Computed values

| Crystal | Case | Method | Remark | Result |
|---|---|---|---|---|
| gaseous ReO3 | name: rhenium trioxide | ωB97M-V//ωB97X-D3(BJ) | - | Re(5d) character of the hole left by vertical ionisation 47 %; Re(6s) character of the hole left by vertical ionisation 25 %; O(2p) character of the hole left by vertical ionisation 23 %; fraction of the orbital vacated by vertical ionization not spanned by the occupied free-atom shells 5 %; rms radius of the hole orbital for vertical ionization 1.4 Å |
| gaseous Re(O)H | name: hydridooxorhenium | ωB97M-V//ωB97X-D3(BJ) | a ground state's spin is unsure | Re(5d) character of the hole left by vertical ionisation 60 %; Re(6s) character of the hole left by vertical ionisation 36 %; rms radius of the hole orbital for vertical ionization 1.4 Å |